GGA-PBEsol run on Na2BaSiO4 [I-42m] finished: formation enthalpy = -2.50 eV atom⁻¹
r2SCAN, of the electrons alone, at long wavelengths run on Ca8Si19O40F12 [P1] finished: refractive index = 1.518, birefringence = 0.005
r²SCAN run on Na4BN2(N3) [P2/m] finished: crystallographic density D_x = 2.16 g/cm³, signed distance to the hull of all other phases (positive above) = 41 meV atom⁻¹, E_coh per atom = 3.84 eV atom⁻¹
r²SCAN run on LiTiON [Pmmn] finished: average volume per atom = 11.1 Å3/atom
r²SCAN run on NaSbSe2 [Fd-3m] finished: net magnetic moment μ = 0.00 μB/atom
HSE run on ZnBe4S5 [I-4] finished: calculated direct band gap = 4.66 eV, crystallographic density D_x = 2.84 g/cm³, signed distance to the hull of all other phases (positive above) = 17 meV atom⁻¹
r2SCAN+rVV10 run on Fe2P-type BaCl2 finished: calculated bandgap = 5.00 eV
r2SCAN+rVV10 run on MgIBr [P3m1] finished: formation enthalpy = -1.44 eV atom⁻¹
r²SCAN run on Fe3Si [Fm-3m] finished: formation enthalpy = -0.20 eV atom⁻¹; vs experimental value: formation enthalpy -93.8 kJ/mol (298 K)
r2SCAN+rVV10 run on PdSnSe [P213] finished: crystallographic density D_x = 8.07 g/cm³, E_coh per atom = 4.07 eV atom⁻¹, density of states at the Fermi energy = 0.115 per eV per atom
r2SCAN+rVV10 run on Sn2(BF4)F3 [P3m1] finished: formation enthalpy = -2.71 eV atom⁻¹
r²SCAN run on Sn4AsSe3 [Pm-3m] finished: average volume per atom = 26.3 Å3/atom
r²SCAN run on KGdIrH6 [F-43m] finished: calculated bandgap = 0.00 eV
GGA-PBEsol run on Ba2Cu2I [P-6m2] finished: ratio of the resistivity along the least conductive direction to that along the most conductive = 25.77, phonon-limited resistivity along the most conductive direction at 300 K = 38.17 micro-ohm cm, ρ(300 K) for 8 nm × 8 nm wire = 52.2 micro-ohm cm
rev-vdW-DF2 run on HfGeTe4 [Cmc21] finished: net magnetic moment μ = 0.00 μB/atom
HSE run on K2S2O7 [C2] finished: calculated bandgap = 7.16 eV
r²SCAN run on Ti4Pd3Si4 [Pm] finished: current spin polarisation (positive for majority spin) = 0.0 %, lowest plasma frequency ω_p along any direction = 1.13 eV, maximum plasma frequency over all directions = 1.33 eV, ρλ = 54.8 10⁻¹⁶ Ω m², ρ_0λ along the optimal transport axis = 49.8 10⁻¹⁶ Ω m², worst-axis ρλ product = 62.9 10⁻¹⁶ Ω m²
TASK run on Li2CdGeTe4 [I-4] finished: calculated difference between the minimum direct gap and the fundamental gap with the TASK functional = 0.25 eV
Boltzmann equation in PET-OMat (on a structure that the potential relaxed and DFT didn't) run on CeY2O4Cl2 [I4/mmm], temperature: 300 finished: Λ_50 at 300 K (phonon BTE, MLIP) = 5.2 nm
r2SCAN+rVV10 run on RbBr2Cl [Pnma] finished: mean refractive index change per unit pressure = 57.44 10⁻³ per GPa, highest photoelastic stress coefficient = 84.8 per TPa, largest longitudinal-mode acousto-optic figure of merit = 158.7 10⁻¹⁵ s³/kg, max. Brillouin FOM (n⁷p²/ρv) = 2009.4 10⁻⁹ m² s/kg
r²SCAN run on LiScS2 [P-3m1] finished: electronic contribution to the dielectric constant = 6.35
r2SCAN with spin-orbit coupling run on RaPoO3 [I4/mcm] finished: E_inv (r2SCAN, negative for inverted bands) = -1.98 eV
r²SCAN run on NaBaBN2 [P4/nmm] finished: calculated bandgap = 2.26 eV
r2SCAN+rVV10 run on Au2BrCl [P42cm] finished: crystallographic density D_x = 8.21 g/cm³, signed distance to the hull of all other phases (positive above) = 15 meV atom⁻¹, E_coh per atom = 2.81 eV atom⁻¹
r²SCAN run on Ca2PbMoO6 [R3] finished: average volume per atom = 14.0 Å3/atom
r2SCAN+rVV10 run on Li2ThCl6 [C2/m] finished: crystallographic density D_x = 3.43 g/cm³, signed distance to the hull of all other phases (positive above) = 56 meV atom⁻¹, E_coh per atom = 4.27 eV atom⁻¹
PBEsol with the coupling to phonons run on BaMg [Pm-3m] finished: Sommerfeld coefficient = 5.00 mJ/(mol K²)
PBEsol, quasi-harmonic to first order run on Hf6OsSb2 [P-62m] finished: mean linear thermal expansivity at 300 K calculated with the PBEsol functional = 8.9 ×10⁻⁶ K⁻¹, PBEsol mean coefficient of linear thermal expansion (CLTE) between 300 and 1000 K = 9.1 ×10⁻⁶ K⁻¹, Grüneisen γ (PBEsol, 300 K) = 1.82
r2SCAN+rVV10 run on Ca2CuPBr2 [P63/mmc] finished: calculated E_P at the smallest direct gap = 4.89 eV
r2SCAN+rVV10 run on CsScS2 [P63/mmc] finished: average volume per atom = 25.4 Å3/atom
r²SCAN run on PrMg2PdZn2 [Amm2] finished: formation enthalpy = -0.43 eV atom⁻¹
r2SCAN+rVV10 run on HgZn(CN)2I [Cm] finished: average volume per atom = 28.2 Å3/atom